{"formula": "bare Ru(0001) slab", "case": "bis(ethylcyclopentadienyl)ruthenium adsorbed on a full inhibitor layer of (3-aminopropyl)triethoxysilane (bound by APTES → SiC9H22NO3* + ½ H2; 1.3 per nm²), supercell area of 1.57 nm²", "xc": "r2SCAN+rVV10", "shortest distance from the molecule's H to an inhibitor's H [Å]": 2.11, "height of the precursor's Ru above the undisturbed layer's top heavy atom [Å]": -0.5, "net Bader charge of the adsorbed molecule [e]": -0.02}
{"formula": "clean TiN(100) surface", "case": "tricarbonyl(cycloheptatriene)molybdenum adsorbed on a full inhibitor layer of acetylacetone (enol) (bound by Hacac → C5H7O2* + ½ H2; 3.4 per nm²), supercell area of 1.78 nm²", "xc": "r2SCAN+rVV10", "remark": "its electronic state is in doubt", "shortest distance from the molecule's H to an inhibitor's H [Å]": 2.12, "height of the precursor's Mo above the undisturbed layer's top heavy atom [Å]": 3.6, "net Bader charge of the adsorbed molecule [e]": -0.16}